Relaxed structures from a DFT study of these cases:
- a 2-atom Fe cluster on a free monolayer of MoS2, with one top S in 16 missing
- a single Fe adatom on a free monolayer of MoS2, with one top S in 16 missing
- a 3-atom Fe cluster on a free monolayer of MoS2, with one top S in 16 missing
- a 4-atom Fe cluster on a free monolayer of MoS2, with one top S in 16 missing
- a 5-atom Fe cluster on a free monolayer of MoS2, with one top S in 16 missing
- a 6-atom Fe cluster on a free monolayer of MoS2, with one top S in 16 missing

They can include metastable forms and reference structures, such as a clean host or a free molecule. Learned potentials proposed many of the starting structures, and made any amorphous part.

A slab (FeMo16S31, net moment 4 μB), relaxed in r2SCAN+rVV10 with the first atom held:
48
Lattice="12.6927 0 0 -6.3464 10.9922 0 0 0 21.7" pbc="T T F"
S 1.587 0.916 2.052
S 6.341 9.102 2.043
S 4.761 0.863 2.13
S 7.931 0.857 2.145
S 11.089 0.861 2.094
S -0.023 3.625 2.11
S 3.161 3.611 2.113
S 6.341 3.6 2.132
S 9.5 3.598 2.136
S 4.71 6.323 2.055
S 7.937 6.334 2.076
S -1.6 6.357 2.118
S 1.557 6.359 2.11
S -3.151 9.102 2.072
S -0.004 9.119 2.134
S 3.158 9.11 2.093
Mo -0.003 1.773 3.645
Mo -3.202 7.284 3.647
Mo 3.168 7.27 3.645
Mo 6.289 7.251 3.564
Mo 4.788 9.994 3.62
Mo -4.766 10.072 3.557
Mo 3.157 1.782 3.667
Mo 6.34 1.775 3.693
Mo 9.522 1.763 3.693
Mo -1.604 4.528 3.679
Mo 1.571 4.528 3.666
Mo 4.742 4.53 3.668
Mo 7.916 4.532 3.682
Mo -0.017 7.278 3.677
Mo -1.605 10.024 3.678
Mo 1.595 10.016 3.691
S 1.543 0.829 5.2
S 11.156 0.801 5.216
S 4.738 0.863 5.235
S -0.013 3.602 5.216
S 3.155 3.614 5.226
S 6.328 3.619 5.237
S 9.508 3.612 5.24
S -1.621 6.372 5.219
S 1.58 6.363 5.216
S 4.757 6.402 5.204
S 7.867 6.434 5.198
S -3.274 9.117 5.196
S -0.014 9.104 5.239
S 3.24 9.081 5.216
S 7.933 0.855 5.25
Fe 6.448 9.053 5.404

A slab (FeMo16S31, net moment 4 μB), relaxed in r2SCAN+rVV10 with the first atom held:
48
Lattice="12.6927 0 0 -6.3464 10.9922 0 0 0 21.7" pbc="T T F"
S 1.587 0.916 2.052
S 6.347 9.095 2.047
S 11.094 0.845 2.112
S 4.767 0.856 2.133
S -0.022 3.618 2.118
S 3.164 3.606 2.115
S 6.347 3.592 2.134
S 9.505 3.587 2.145
S 4.707 6.316 2.053
S 7.947 6.326 2.079
S -1.597 6.352 2.129
S 1.559 6.355 2.116
S -3.144 9.092 2.075
S 0.004 9.113 2.143
S 3.171 9.108 2.11
S 7.939 0.848 2.154
Mo 6.293 7.24 3.558
Mo 4.805 9.98 3.643
Mo -4.758 10.069 3.552
Mo -0.001 1.768 3.652
Mo 3.161 1.777 3.665
Mo 6.345 1.768 3.698
Mo 9.527 1.755 3.704
Mo -1.602 4.522 3.686
Mo 1.575 4.521 3.671
Mo 4.745 4.522 3.666
Mo 7.919 4.526 3.685
Mo -3.201 7.28 3.655
Mo -0.014 7.273 3.685
Mo 3.171 7.263 3.651
Mo -1.602 10.017 3.682
Mo 1.6 10.01 3.703
S 1.55 0.824 5.2
S 11.162 0.795 5.226
S 4.74 0.857 5.236
S -0.008 3.596 5.223
S 3.161 3.606 5.226
S 6.331 3.614 5.238
S 9.51 3.608 5.248
S -1.618 6.365 5.227
S 1.584 6.355 5.222
S 4.762 6.392 5.202
S 7.863 6.431 5.206
S -3.278 9.114 5.204
S -0.012 9.099 5.246
S 3.246 9.072 5.226
S 7.936 0.849 5.26
Fe 6.542 8.991 5.407

A slab (FeMo16S31, net moment 2 μB), relaxed in PBEsol with the first atom held:
48
Lattice="12.6927 0 0 -6.3464 10.9922 0 0 0 21.7" pbc="T T F"
S 1.587 0.916 2.052
S 6.333 9.142 2.01
S 4.749 0.899 2.118
S 7.916 0.899 2.116
S 11.081 0.923 2.052
S 3.169 3.641 2.11
S 6.333 3.643 2.119
S 9.497 3.642 2.109
S -0.014 3.658 2.089
S -1.597 6.392 2.096
S 1.562 6.387 2.088
S 4.736 6.373 2.054
S 7.932 6.375 2.06
S -3.164 9.14 2.06
S 3.131 9.139 2.052
S -0.015 9.151 2.109
Mo -0.012 1.806 3.614
Mo -1.603 4.56 3.645
Mo 1.574 4.561 3.644
Mo -3.201 7.318 3.622
Mo -0.014 7.312 3.645
Mo 3.166 7.312 3.614
Mo 6.329 7.327 3.557
Mo 4.763 10.047 3.55
Mo -4.788 10.053 3.557
Mo 3.151 1.805 3.653
Mo 6.333 1.814 3.669
Mo 9.515 1.806 3.651
Mo 4.749 4.574 3.654
Mo 7.917 4.572 3.654
Mo -1.61 10.055 3.654
Mo 1.584 10.053 3.65
S 1.522 0.832 5.164
S 11.148 0.829 5.156
S 4.736 0.892 5.207
S 7.932 0.89 5.205
S -0.013 3.632 5.179
S 3.156 3.648 5.198
S 9.51 3.645 5.199
S 6.332 3.658 5.207
S -1.613 6.401 5.181
S 1.584 6.4 5.18
S 4.776 6.472 5.164
S 7.883 6.464 5.165
S -3.266 9.139 5.164
S -0.011 9.139 5.198
S 3.246 9.128 5.156
Fe 6.285 9.168 5.324

A slab (FeMo16S31, net moment 2 μB), relaxed in rev-vdW-DF2 with the first atom held:
48
Lattice="12.6927 0 0 -6.3464 10.9922 0 0 0 21.7" pbc="T T F"
S 1.587 0.916 2.052
S 6.334 9.145 2.009
S 4.751 0.902 2.115
S 7.918 0.902 2.113
S 11.084 0.921 2.054
S 3.171 3.643 2.108
S 6.335 3.646 2.115
S 9.5 3.644 2.106
S -0.012 3.658 2.089
S -1.595 6.394 2.095
S 1.564 6.39 2.087
S 4.739 6.378 2.052
S 7.932 6.379 2.058
S -3.164 9.145 2.057
S 3.138 9.143 2.053
S -0.012 9.153 2.106
Mo -0.01 1.807 3.634
Mo -3.198 7.321 3.639
Mo 3.166 7.314 3.632
Mo 6.331 7.331 3.577
Mo 4.767 10.047 3.574
Mo -4.787 10.054 3.577
Mo 3.153 1.808 3.67
Mo 6.335 1.816 3.685
Mo 9.516 1.809 3.667
Mo -1.601 4.563 3.663
Mo 1.576 4.563 3.662
Mo 4.751 4.576 3.67
Mo 7.919 4.573 3.67
Mo -0.012 7.315 3.663
Mo -1.607 10.058 3.67
Mo 1.585 10.057 3.667
S 1.527 0.836 5.203
S 11.145 0.834 5.196
S 4.738 0.895 5.242
S 7.933 0.893 5.241
S -0.011 3.634 5.217
S 3.159 3.65 5.234
S 9.511 3.647 5.235
S 6.334 3.66 5.243
S -1.612 6.404 5.217
S 1.586 6.402 5.218
S 4.778 6.474 5.202
S 7.885 6.465 5.201
S -3.261 9.142 5.202
S -0.009 9.142 5.235
S 3.244 9.131 5.196
Fe 6.297 9.157 5.38

A slab (Fe2Mo16S31, net moment 6 μB), relaxed in r2SCAN+rVV10 with the first atom held:
49
Lattice="12.6927 0 0 -6.3464 10.9922 0 0 0 21.7" pbc="T T F"
S 1.587 0.916 2.052
S 6.344 3.617 2.036
S 9.528 3.625 2.028
S 4.71 6.353 1.996
S 7.968 6.359 2.018
S 4.758 0.876 2.063
S 7.939 0.867 2.05
S 11.113 0.889 2.052
S 0.007 3.639 2.051
S 3.169 3.619 2.054
S -1.579 6.393 2.054
S 1.594 6.388 2.06
S -3.137 9.129 2.052
S 0.027 9.139 2.072
S 3.214 9.125 2.061
S 6.384 9.13 2.099
Mo 6.327 7.215 3.522
Mo -0.001 1.821 3.613
Mo 3.178 1.803 3.625
Mo 6.351 1.793 3.603
Mo 9.507 1.811 3.597
Mo 4.755 4.548 3.593
Mo 7.942 4.53 3.577
Mo -1.581 4.553 3.6
Mo 1.593 4.551 3.611
Mo -3.163 7.294 3.607
Mo 0.012 7.297 3.618
Mo 3.199 7.288 3.614
Mo -1.564 10.045 3.625
Mo 1.628 10.04 3.625
Mo -4.699 10.076 3.601
Mo 4.81 10.083 3.62
S 6.349 3.628 5.141
S 9.515 3.644 5.146
S 1.562 0.898 5.225
S 4.777 0.892 5.171
S 7.933 0.889 5.163
S 11.072 0.968 5.189
S 3.184 3.645 5.168
S 0.001 3.654 5.165
S 7.915 6.339 5.168
S -1.584 6.378 5.162
S 1.6 6.384 5.168
S 4.785 6.395 5.155
S -3.15 9.115 5.216
S 0.035 9.127 5.176
S 3.259 9.124 5.177
Fe 7.299 8.525 5.5
Fe 6.196 10.348 5.814

A slab (Fe2Mo16S31, net moment 4 μB), relaxed in r2SCAN+rVV10 with the first atom held:
49
Lattice="12.6927 0 0 -6.3464 10.9922 0 0 0 21.7" pbc="T T F"
S 1.587 0.916 2.052
S 4.729 6.383 2.035
S 7.943 6.383 2.035
S -3.162 9.131 2.024
S 3.141 9.131 2.024
S 4.748 0.912 2.072
S 7.924 0.912 2.072
S 11.084 0.916 2.052
S -0.011 3.637 2.076
S 3.172 3.643 2.077
S 9.5 3.643 2.078
S 6.336 3.65 2.072
S -1.592 6.382 2.058
S 1.571 6.382 2.057
S -0.011 9.144 2.052
S 6.336 9.149 2.051
Mo 6.336 7.307 3.539
Mo -0.011 1.8 3.623
Mo 3.165 1.817 3.636
Mo 6.336 1.821 3.63
Mo 9.507 1.817 3.636
Mo -1.6 4.56 3.626
Mo 1.579 4.56 3.626
Mo 4.761 4.569 3.62
Mo 7.911 4.569 3.621
Mo -3.178 7.325 3.602
Mo -0.011 7.31 3.609
Mo 3.156 7.325 3.602
Mo -4.76 10.077 3.57
Mo -1.596 10.057 3.607
Mo 1.575 10.057 3.607
Mo 4.739 10.077 3.57
S -3.209 9.146 5.146
S 3.188 9.145 5.146
S 1.563 0.869 5.205
S 4.756 0.89 5.177
S 7.916 0.89 5.177
S 11.109 0.868 5.206
S -0.011 3.641 5.177
S 3.172 3.659 5.182
S 6.336 3.658 5.191
S 9.5 3.659 5.183
S -1.595 6.403 5.164
S 1.574 6.402 5.163
S 4.742 6.466 5.189
S 7.929 6.467 5.19
S -0.011 9.14 5.166
Fe 6.336 10.11 5.581
Fe 6.335 7.972 5.946

A slab (Fe2Mo16S31, net moment 6 μB), relaxed in r2SCAN+rVV10 with the first atom held:
49
Lattice="12.6927 0 0 -6.3464 10.9922 0 0 0 21.7" pbc="T T F"
S 1.587 0.916 2.052
S 6.329 9.112 2.043
S 4.747 0.884 2.13
S 7.911 0.885 2.13
S 11.073 0.917 2.052
S -0.016 3.645 2.113
S 3.171 3.63 2.136
S 6.329 3.628 2.141
S 9.486 3.631 2.136
S -1.6 6.367 2.118
S 1.566 6.366 2.119
S 4.759 6.381 2.14
S 7.9 6.381 2.141
S -3.158 9.096 2.065
S -0.017 9.12 2.117
S 3.125 9.096 2.065
Mo -4.783 10.057 3.547
Mo 4.749 10.058 3.546
Mo -0.017 1.783 3.629
Mo 3.148 1.784 3.677
Mo 6.329 1.794 3.696
Mo 9.511 1.785 3.676
Mo -1.607 4.542 3.678
Mo 1.572 4.542 3.68
Mo 4.757 4.54 3.698
Mo 7.902 4.54 3.699
Mo -3.185 7.294 3.672
Mo -0.017 7.289 3.675
Mo 3.151 7.294 3.672
Mo 6.329 7.362 3.675
Mo -1.61 10.033 3.665
Mo 1.576 10.034 3.665
S 1.51 0.804 5.198
S 11.151 0.803 5.198
S 4.732 0.863 5.233
S 7.927 0.863 5.233
S -0.018 3.602 5.213
S 3.15 3.614 5.239
S 9.51 3.614 5.238
S -1.601 6.377 5.23
S 1.566 6.378 5.231
S 4.742 6.421 5.24
S 7.916 6.422 5.241
S -3.27 9.134 5.183
S -0.016 9.123 5.227
S 3.236 9.135 5.182
S 6.329 3.624 5.263
Fe 6.33 9.516 5.511
Fe 6.329 7.494 6.512

A slab (Fe2Mo16S31, net moment 6 μB), relaxed in r2SCAN+rVV10 with the first atom held:
49
Lattice="12.6927 0 0 -6.3464 10.9922 0 0 0 21.7" pbc="T T F"
S 1.587 0.916 2.052
S 6.336 9.141 2.015
S 4.746 0.908 2.117
S 7.912 0.909 2.123
S 11.077 0.89 2.073
S 9.498 3.648 2.103
S -0.019 3.669 2.091
S 3.154 3.651 2.121
S 6.323 3.653 2.131
S -1.601 6.413 2.095
S 1.568 6.41 2.1
S 4.737 6.375 2.067
S 7.925 6.397 2.057
S -3.186 9.163 2.068
S -0.013 9.162 2.11
S 3.169 9.171 2.081
Mo -0.015 1.81 3.622
Mo -1.609 4.577 3.649
Mo -3.205 7.337 3.63
Mo 3.173 7.336 3.635
Mo 6.313 7.335 3.56
Mo 4.813 10.042 3.594
Mo -4.83 10.088 3.563
Mo 3.148 1.804 3.663
Mo 6.321 1.815 3.683
Mo 9.509 1.814 3.662
Mo 1.56 4.581 3.661
Mo 4.733 4.58 3.662
Mo 7.919 4.592 3.653
Mo -0.018 7.327 3.658
Mo -1.614 10.068 3.66
Mo 1.583 10.068 3.665
S 1.509 0.842 5.187
S 11.147 0.843 5.183
S 4.727 0.891 5.229
S 7.931 0.898 5.226
S -0.034 3.642 5.192
S 3.102 3.626 5.239
S 6.355 3.667 5.237
S 9.511 3.661 5.209
S -1.622 6.417 5.197
S 1.581 6.423 5.203
S 4.803 6.531 5.209
S 7.875 6.477 5.168
S -3.287 9.166 5.167
S -0.018 9.15 5.218
S 3.244 9.16 5.186
Fe 4.758 4.681 6.494
Fe 5.438 5.059 8.569

A slab (Fe2Mo16S31, net moment 6 μB), relaxed in r2SCAN+rVV10 with the first atom held:
49
Lattice="12.6927 0 0 -6.3464 10.9922 0 0 0 21.7" pbc="T T F"
S 1.587 0.916 2.052
S 6.342 9.132 2.02
S 4.744 0.898 2.107
S 7.916 0.902 2.113
S 11.082 0.884 2.075
S 6.327 3.65 2.135
S 9.495 3.645 2.112
S -0.017 3.66 2.097
S 3.166 3.653 2.126
S -1.608 6.402 2.098
S 1.564 6.4 2.096
S 4.741 6.371 2.073
S 7.916 6.388 2.075
S -3.185 9.149 2.066
S -0.016 9.151 2.103
S 3.17 9.164 2.071
Mo -0.011 1.803 3.626
Mo -3.207 7.329 3.637
Mo 3.165 7.331 3.629
Mo 6.3 7.338 3.576
Mo 4.811 10.028 3.593
Mo -4.819 10.085 3.561
Mo 3.157 1.801 3.659
Mo 6.32 1.801 3.671
Mo 9.512 1.805 3.661
Mo -1.607 4.569 3.655
Mo 1.566 4.577 3.663
Mo 4.743 4.579 3.672
Mo 7.917 4.578 3.67
Mo -0.021 7.318 3.656
Mo -1.614 10.06 3.655
Mo 1.582 10.061 3.654
S 1.52 0.84 5.187
S 11.147 0.83 5.182
S 4.73 0.883 5.225
S 7.929 0.885 5.217
S -0.026 3.635 5.197
S 3.131 3.633 5.242
S 6.36 3.623 5.25
S 9.517 3.647 5.217
S -1.621 6.411 5.202
S 1.578 6.418 5.202
S 7.871 6.472 5.178
S 4.775 6.558 5.224
S -0.018 9.145 5.212
S -3.283 9.162 5.169
S 3.234 9.156 5.179
Fe 4.728 4.646 6.482
Fe 4.585 4.576 8.698

A slab (Fe2Mo16S31, net moment 4 μB), relaxed in PBEsol with the first atom held:
49
Lattice="12.6927 0 0 -6.3464 10.9922 0 0 0 21.7" pbc="T T F"
S 1.587 0.916 2.052
S 4.704 6.37 2.008
S 7.958 6.37 2.007
S -3.162 9.13 2.016
S -0.016 9.141 2.048
S 3.13 9.13 2.016
S 6.33 9.16 2.032
S 4.742 0.917 2.072
S 7.919 0.917 2.072
S 11.074 0.916 2.052
S -0.016 3.628 2.079
S 3.165 3.639 2.079
S 9.496 3.639 2.079
S 6.331 3.652 2.071
S -1.592 6.374 2.053
S 1.56 6.374 2.053
Mo 6.331 7.292 3.476
Mo -0.016 1.789 3.618
Mo 3.159 1.816 3.633
Mo 6.331 1.825 3.622
Mo 9.502 1.816 3.633
Mo -1.604 4.555 3.619
Mo 1.573 4.555 3.619
Mo 4.752 4.575 3.611
Mo 7.91 4.575 3.61
Mo -3.181 7.322 3.581
Mo -0.016 7.306 3.598
Mo 3.15 7.322 3.58
Mo -4.765 10.079 3.557
Mo -1.599 10.058 3.594
Mo 1.568 10.058 3.594
Mo 4.733 10.079 3.557
S -1.604 6.402 5.143
S 1.573 6.402 5.143
S 4.761 6.497 5.148
S 7.901 6.496 5.148
S -3.212 9.143 5.118
S -0.016 9.14 5.145
S 3.181 9.142 5.118
S 1.556 0.857 5.195
S 4.754 0.888 5.161
S 7.908 0.888 5.161
S 11.105 0.857 5.195
S -0.016 3.633 5.162
S 3.17 3.662 5.168
S 6.331 3.666 5.171
S 9.492 3.663 5.168
Fe 6.33 10.158 5.508
Fe 6.331 8.063 5.788

A slab (Fe2Mo16S31, net moment 4 μB), relaxed in rev-vdW-DF2 with the first atom held:
49
Lattice="12.6927 0 0 -6.3464 10.9922 0 0 0 21.7" pbc="T T F"
S 1.587 0.916 2.052
S 4.719 6.385 2.017
S 7.95 6.385 2.017
S -3.166 9.139 2.021
S -0.012 9.149 2.047
S 3.142 9.139 2.021
S 6.335 9.159 2.043
S 4.746 0.918 2.066
S 7.923 0.918 2.066
S 11.082 0.917 2.051
S -0.012 3.636 2.076
S 3.168 3.647 2.072
S 9.501 3.647 2.071
S 6.335 3.658 2.064
S -1.591 6.385 2.052
S 1.567 6.384 2.052
Mo 6.334 7.304 3.527
Mo -0.012 1.798 3.636
Mo 3.163 1.823 3.644
Mo 6.335 1.83 3.634
Mo 9.506 1.823 3.643
Mo -1.601 4.563 3.634
Mo 1.578 4.563 3.634
Mo 4.756 4.578 3.624
Mo 7.913 4.578 3.624
Mo -3.18 7.328 3.603
Mo -0.012 7.314 3.615
Mo 3.156 7.328 3.603
Mo -4.768 10.086 3.585
Mo -1.597 10.065 3.613
Mo 1.573 10.065 3.613
Mo 4.744 10.086 3.585
S 1.564 0.875 5.236
S 4.757 0.898 5.195
S 7.912 0.898 5.195
S 11.105 0.875 5.235
S -0.012 3.643 5.198
S 3.173 3.667 5.201
S 6.335 3.669 5.203
S 9.496 3.666 5.201
S -1.599 6.408 5.18
S 1.575 6.408 5.18
S 4.75 6.484 5.199
S 7.918 6.484 5.199
S -3.207 9.149 5.16
S -0.012 9.147 5.182
S 3.183 9.149 5.159
Fe 6.334 10.145 5.572
Fe 6.334 8.047 5.888

A slab (Fe2Mo16S31, net moment 4 μB), relaxed in PBEsol with the first atom held:
49
Lattice="12.6927 0 0 -6.3464 10.9922 0 0 0 21.7" pbc="T T F"
S 1.587 0.916 2.052
S 4.768 6.418 2.03
S 7.899 6.417 2.028
S -3.202 9.18 2.03
S 3.176 9.181 2.03
S 6.335 9.171 1.995
S 4.713 0.901 2.059
S 7.955 0.901 2.059
S 11.081 0.915 2.053
S 6.334 3.643 2.06
S -0.012 3.677 2.092
S 3.157 3.662 2.091
S 9.511 3.661 2.091
S -1.599 6.407 2.073
S 1.574 6.407 2.074
S -0.012 9.155 2.064
Mo 6.334 7.379 3.538
Mo -0.012 1.812 3.607
Mo 3.161 1.824 3.638
Mo 6.334 1.768 3.589
Mo 9.507 1.823 3.638
Mo -1.608 4.595 3.636
Mo 1.583 4.595 3.637
Mo 4.765 4.602 3.575
Mo 7.904 4.601 3.573
Mo -3.209 7.348 3.581
Mo -0.013 7.332 3.62
Mo 3.183 7.349 3.582
Mo -4.81 10.061 3.551
Mo -1.615 10.066 3.605
Mo 1.59 10.066 3.606
Mo 4.786 10.059 3.551
S 1.535 0.849 5.144
S 11.133 0.849 5.143
S -3.258 9.161 5.13
S 3.233 9.162 5.131
S 4.741 0.883 5.161
S 7.926 0.884 5.161
S 6.334 3.479 5.198
S -0.013 3.653 5.164
S 3.212 3.698 5.214
S 9.456 3.698 5.215
S -1.627 6.44 5.157
S 1.601 6.441 5.158
S 4.816 6.555 5.2
S 7.853 6.551 5.198
S -0.013 9.16 5.156
Fe 5.063 4.716 6.226
Fe 7.614 4.708 6.219

A slab (Fe2Mo16S31, net moment 6 μB), relaxed in rev-vdW-DF2 with the first atom held:
49
Lattice="12.6927 0 0 -6.3464 10.9922 0 0 0 21.7" pbc="T T F"
S 1.587 0.916 2.052
S 11.075 0.919 2.047
S 7.914 6.42 2.048
S 3.162 9.193 2.05
S 6.329 9.159 2.006
S 4.739 0.928 2.101
S 7.907 0.934 2.096
S -0.008 3.686 2.077
S 3.169 3.672 2.114
S 6.32 3.679 2.116
S 9.495 3.674 2.083
S -1.602 6.433 2.075
S 1.582 6.432 2.086
S 4.759 6.4 2.068
S -3.2 9.193 2.058
S -0.021 9.184 2.087
Mo -0.016 1.825 3.617
Mo 9.508 1.838 3.649
Mo -1.606 4.596 3.639
Mo -0.016 7.349 3.645
Mo -3.207 7.358 3.624
Mo 3.189 7.373 3.622
Mo 6.341 7.37 3.583
Mo -4.838 10.076 3.582
Mo 1.578 10.091 3.648
Mo 4.793 10.076 3.577
Mo 3.151 1.821 3.667
Mo 6.317 1.833 3.672
Mo 1.572 4.601 3.656
Mo 4.742 4.603 3.67
Mo 7.92 4.614 3.652
Mo -1.617 10.087 3.658
S 1.508 0.855 5.195
S 4.732 0.91 5.24
S 7.93 0.918 5.224
S 11.137 0.868 5.183
S -0.027 3.662 5.195
S 9.516 3.679 5.213
S -1.616 6.437 5.198
S 1.594 6.453 5.201
S 7.891 6.491 5.189
S -3.279 9.175 5.185
S -0.016 9.169 5.219
S 3.235 9.194 5.186
S 3.112 3.644 5.27
S 6.356 3.676 5.253
S 4.822 6.589 5.255
Fe 4.765 4.696 6.401
Fe 5.66 4.771 8.311

A slab (Fe3Mo16S31, net moment 10 μB), relaxed in r2SCAN+rVV10 with the first atom held:
50
Lattice="12.6927 0 0 -6.3464 10.9922 0 0 0 21.7" pbc="T T F"
S 1.587 0.916 2.052
S 4.657 6.339 1.927
S 8.026 6.352 1.947
S -0.004 3.646 2.049
S 3.163 3.622 2.043
S 6.354 3.622 2.039
S 6.36 9.146 1.987
S 4.773 0.89 2.075
S 7.944 0.88 2.085
S 11.122 0.863 2.088
S 9.53 3.613 2.055
S -1.572 6.402 2.058
S 1.563 6.395 2.053
S -3.157 9.157 2.063
S 0.012 9.159 2.095
S 3.183 9.158 2.078
Mo 6.317 7.213 3.357
Mo 0.012 1.825 3.615
Mo 3.189 1.811 3.619
Mo 6.356 1.812 3.628
Mo 9.519 1.796 3.632
Mo -1.586 4.562 3.608
Mo 1.586 4.558 3.605
Mo 4.75 4.56 3.57
Mo 7.936 4.565 3.579
Mo -3.173 7.32 3.594
Mo 0.001 7.312 3.627
Mo 3.17 7.307 3.591
Mo 4.817 9.97 3.619
Mo -4.78 10.064 3.565
Mo -1.586 10.068 3.641
Mo 1.604 10.061 3.657
S 6.344 3.672 5.141
S 4.804 6.453 5.097
S 7.863 6.471 5.083
S 1.573 0.913 5.174
S 4.768 0.908 5.19
S 7.938 0.905 5.202
S 11.143 0.883 5.172
S -0.001 3.663 5.165
S 3.189 3.662 5.155
S 9.508 3.662 5.159
S -1.602 6.394 5.161
S 1.596 6.388 5.162
S -3.252 9.149 5.19
S 0 9.136 5.199
S 3.238 9.106 5.225
Fe 6.353 8.486 5.456
Fe -5.146 10.065 6.517
Fe 5.157 10.048 6.552

A slab (Fe3Mo16S31, net moment 10 μB), relaxed in r2SCAN+rVV10 with the first atom held:
50
Lattice="12.6927 0 0 -6.3464 10.9922 0 0 0 21.7" pbc="T T F"
S 1.587 0.916 2.052
S 4.779 0.84 2.126
S 0.003 3.591 2.142
S 3.192 3.599 2.148
S -1.583 6.327 2.145
S -3.11 9.027 2.062
S 0.03 9.083 2.149
S 7.949 0.824 2.165
S 11.113 0.8 2.168
S 6.349 3.587 2.163
S 9.515 3.574 2.161
S 1.603 6.337 2.163
S 4.768 6.324 2.19
S 7.91 6.345 2.171
S 3.194 9.086 2.2
S 6.327 9.059 2.162
Mo -4.694 10.045 3.506
Mo 3.175 1.749 3.672
Mo 6.353 1.746 3.705
Mo 9.531 1.741 3.721
Mo 0.006 1.751 3.685
Mo -1.582 4.497 3.7
Mo 1.59 4.496 3.707
Mo 4.764 4.478 3.733
Mo 7.933 4.502 3.717
Mo -3.171 7.241 3.693
Mo 0.001 7.244 3.707
Mo 3.174 7.235 3.738
Mo 6.302 7.265 3.749
Mo -1.586 9.993 3.671
Mo 1.583 10.001 3.735
Mo 4.793 9.956 3.761
S 1.561 0.779 5.213
S 4.75 0.825 5.235
S -3.24 9.09 5.2
S 7.932 0.849 5.276
S 11.141 0.818 5.275
S 3.159 3.546 5.259
S -0.002 3.577 5.252
S 6.364 3.563 5.273
S 9.532 3.587 5.27
S -1.589 6.326 5.254
S 1.572 6.32 5.273
S 4.736 6.274 5.337
S 7.921 6.357 5.269
S -0.034 9.079 5.257
S 3.144 9.082 5.322
Fe 7.092 9.496 5.792
Fe 5.154 8.369 6.082
Fe 6.3 9.178 7.942

A slab (Fe3Mo16S31, net moment 10 μB), relaxed in r2SCAN+rVV10 with the first atom held:
50
Lattice="12.6927 0 0 -6.3464 10.9922 0 0 0 21.7" pbc="T T F"
S 1.587 0.916 2.052
S 4.781 0.881 2.006
S 7.974 0.876 2.015
S 3.189 3.639 2.015
S 6.374 3.639 2.006
S 9.556 3.626 2.023
S -1.56 6.381 2.044
S 7.983 6.376 2.033
S -3.13 9.112 2.034
S 0.038 9.124 2.023
S 11.149 0.875 2.091
S 0.023 3.619 2.054
S 1.624 6.392 2.054
S 4.748 6.387 2.051
S 3.217 9.12 2.091
S 6.358 9.139 2.202
Mo 0.028 1.823 3.642
Mo 3.212 1.821 3.574
Mo 6.375 1.8 3.554
Mo 9.533 1.813 3.588
Mo -1.559 4.549 3.596
Mo 4.776 4.528 3.574
Mo 7.972 4.534 3.573
Mo 1.609 4.552 3.597
Mo 6.38 7.2 3.595
Mo -3.135 7.29 3.607
Mo 0.028 7.296 3.596
Mo 3.183 7.285 3.641
Mo -1.541 10.043 3.574
Mo -4.646 10.088 3.596
Mo 1.597 10.051 3.588
Mo 4.739 10.074 3.72
S 4.809 0.896 5.112
S 7.93 0.902 5.127
S 3.202 3.632 5.139
S 6.375 3.608 5.112
S 9.539 3.639 5.143
S 0.018 9.132 5.143
S 1.681 0.943 5.205
S 0.027 3.661 5.169
S 4.771 6.293 5.204
S 7.994 6.316 5.2
S -1.551 6.376 5.153
S 1.59 6.367 5.169
S -3.074 9.132 5.201
S 11.065 0.982 5.254
S 3.083 9.14 5.253
Fe 7.433 8.517 5.619
Fe 5.163 8.446 5.777
Fe 6.359 10.519 5.775

A slab (Fe3Mo16S31, net moment 10 μB), relaxed in r2SCAN+rVV10 with the first atom held:
50
Lattice="12.6927 0 0 -6.3464 10.9922 0 0 0 21.7" pbc="T T F"
S 1.587 0.916 2.052
S 4.658 6.338 1.931
S 3.158 3.623 2.04
S 6.356 3.617 2.04
S 8.023 6.348 1.953
S 6.36 9.144 1.994
S 4.773 0.885 2.075
S 7.947 0.877 2.09
S 11.121 0.862 2.092
S 9.532 3.612 2.061
S -0.008 3.65 2.051
S -1.575 6.402 2.066
S 1.563 6.398 2.057
S -3.165 9.157 2.07
S 0.012 9.158 2.1
S 3.191 9.157 2.088
Mo 6.316 7.21 3.363
Mo 0.013 1.829 3.615
Mo 3.189 1.812 3.615
Mo 6.355 1.809 3.63
Mo 9.519 1.796 3.638
Mo -1.588 4.563 3.615
Mo 1.584 4.56 3.606
Mo 4.751 4.555 3.566
Mo 7.934 4.561 3.582
Mo -3.181 7.317 3.599
Mo -0.001 7.313 3.633
Mo 3.172 7.301 3.595
Mo 4.831 9.977 3.629
Mo -4.793 10.075 3.573
Mo -1.588 10.067 3.644
Mo 1.605 10.06 3.661
S 6.342 3.668 5.142
S 4.806 6.44 5.095
S 7.858 6.468 5.089
S 1.575 0.927 5.175
S 4.765 0.907 5.19
S 7.938 0.903 5.206
S 11.149 0.889 5.18
S 0 3.664 5.168
S 3.19 3.662 5.152
S 9.506 3.66 5.165
S -1.605 6.397 5.167
S 1.597 6.386 5.165
S -0.001 9.137 5.203
S 3.246 9.108 5.227
S -3.26 9.154 5.192
Fe 6.356 8.507 5.46
Fe -5.158 10.09 6.528
Fe 5.153 10.059 6.57
